formula & symmetry & system & functional & remark & result \\
\hline
4H-SiC & P63mc & Ag on Si's site, on the 2b site with 4 C neighbours at a mean 1.89 Å & r²SCAN with HSE06 band edges & less sure for a partly filled d or f shell; the host's gap may be too narrow & (0/-) charge transition level above the VBM 1.69 eV; (0/-) charge transition level below the CBM 1.45 eV; (-/2-) charge transition level above the VBM 2.24 eV; (-/2-) charge transition level below the CBM 0.90 eV \\
alpha-quartz GeO2 & P3121 & interstitial As & DD-RSH-CAM & a lower state may be missing; an unsure finite-size correction; the carriers may be the host's own; a charge may not be stable; the host's gap may be too wide; this method missed its lab check & (5+/3+) charge transition level above the VBM 2.08 eV; (5+/3+) charge transition level below the CBM 6.59 eV \\
2H-WSe$_2$ & - & Ag at the W position ($\mathrm{Ag_{W}}$) & HSE & less sure for a partly filled d or f shell; a lower state may be missing & (+/0) charge transition level above the VBM 0.22 eV; (+/0) charge transition level below the CBM 1.29 eV; (0/-) charge transition level above the VBM 0.62 eV; (0/-) charge transition level below the CBM 0.89 eV; (-/2-) charge transition level above the VBM 1.18 eV; (-/2-) charge transition level below the CBM 0.33 eV \\
monoclinic ordered Sc$_{0.125}$Al$_{0.875}$N & Cm, No. 8 & C at the Al position ($\mathrm{C_{Al}}$), an ordered alloy, on the 2a site with 4 N neighbours at a mean 1.91 Å & DD-RSH-CAM & this method missed its lab check & (+/-) charge transition level above the VBM 3.88 eV; (+/-) charge transition level below the CBM 2.13 eV \\